phenacite-type Ge3N4, (0001) surface, thickness t = 6.2 Å; GGA-PBE; ionisation energy: 6.21 eV
gamma-AlH3, (010) surface, thickness t = 3.7 Å; HSE06@PBE; ionisation energy: 6.97 eV
Ge in P63/mmc, (0001) surface, 12.4 Å film; WC; electronic density of states near the Fermi level (within about 0.2 eV): 0.441 states/eV per atom
YNi2Ge2 in I4/mmm, (100) surface, thickness t = 4.1 Å; LDA; work function Φ: 4.42 eV
ordered W0.5Mo0.5Te2 in Cm, freestanding sheet, 3-layer-thick film; PET-OMat-S+D3(BJ) (machine-learned potential); energy of cleavage: 0.59 J/m2
Ni2Cu in P-3m1, neutral Cu vacancy, 27-atom supercell, Ni-rich conditions; PET-OMat-S (machine-learned potential); ΔEf: 1.36 eV
zinc-blende MgSe; WC; calculated energy band gap: 2.49 eV [expt.: band gap = 4.0 eV (zincblende)]
corundum-type Ga2O3, neutral Ga vacancy, 40-site supercell; GGA-PBE; average nearest-neighbor outward relaxation at the defect site: 0.174 Å; largest host-atom relaxation distance: 0.290 Å